Computed values

formula  symmetry  system  theory  result
Be3Zn2Se5  #160  -  HSE06  calculated direct gap E_g,dir 3.414 eV
KGaGeS4  #82  at the lattice parameters of KGaSnS4  DD-RSH-CAM  calculated direct gap E_g,dir 4.629 eV
KAuC2  #123  -  evGW@r2SCAN  calculated direct gap E_g,dir 4.355 eV
Sn3PtS6Se2  #156  uniaxial strain ε = +1.2% along [11-20]  r2SCAN+rVV10  calculated direct gap E_g,dir 1.553 eV
K3F2Br  #71  uniaxial strain ε = +3% along [100]  HSE06  calculated direct gap E_g,dir 5.816 eV; energy relative to the unstrained structure 1.456 meV atom⁻¹; axial stress under uniaxial loading (tensile positive) 0.591 GPa
Ga2AlBP4  P3m1  +3% biaxial strain in the (10-10) plane, other dimensions held  HSE06  calculated direct gap E_g,dir 1.240 eV; energy relative to the unstrained structure 24.41 meV atom⁻¹; average in-plane stress (tensile positive) 6.693 GPa
zinc-blende SiGe  F-43m  +0.75% uniaxial strain along [110]  GFN1-xTB (tight binding)  calculated direct gap E_g,dir 1.819 eV
AgAlGeO4  #82  -  HISS  calculated direct gap E_g,dir 4.859 eV
NaH2N  #5  -  HSE06  calculated direct gap E_g,dir 3.359 eV
ordered AlP0.6Sb0.4  #160  -  HSE06  calculated direct gap E_g,dir 1.193 eV; directionally averaged hole effective mass (harmonic mean) 0.294 m0
SnZn3SSe3  #25  -  SCAN0  calculated direct gap E_g,dir 2.451 eV
KTaAs2  #122  (001)-plane biaxial strain: -0.8%  evGW@r2SCAN  calculated direct gap E_g,dir 1.280 eV
ZnIn3AsTe4  #1  -  r2SCAN+D3(BJ)  calculated direct gap E_g,dir 1.156 eV
MgAg2TiSe4  #82  -  HSE06  calculated direct gap E_g,dir 2.383 eV
Na2In2OSe3  #5  at the lattice parameters of Na2Ga2OSe3  HLE16  calculated direct gap E_g,dir 2.289 eV
YScCu2Te4  #10  -  GW (G0W0 from r2SCAN)  calculated direct gap E_g,dir 1.341 eV